Simulation summary

tetragonal Al₅Ga₃Sb₈ in P4̄ | r²SCAN+rVV10 | density 4.73 g/cm³ | energy above competing phases 3 meV/atom | cohesive energy 3.36 eV/atom
orthorhombic Cu₂GaPd₅ in Pbam, (2 0 1) slab | r²SCAN | surface energy 1.49 J/m²
TlYTeSe in P21/m | r²SCAN+rVV10 | formation energy -1.43 eV per atom
rhombohedral Ca₂MgS₅Sn₂ in R3̄m | DD-RSH-CAM with spin-orbit coupling | calculated band gap 1.91 eV
tetragonal Al₇Ca₅Cu₁₆La in I4mm, point defect Hᵢ | r²SCAN | binding energy of one added H atom 1.29 eV | volume that one added H atom takes up -5.7 Å³ | change of the cell's net moment with one H atom added 0.00 μB
cubic AlCuPd₂ in Fm3̄m, (1 1 0) slab | r²SCAN | surface energy 1.54 J/m²
orthorhombic NiO₂₄Ti₁₁ in Pmma | r²SCAN+U | net magnetic moment 0.00 μB per atom
rhombohedral AlCaNbO₆Pb in R3 | r²SCAN | net magnetic moment 0.00 μB per atom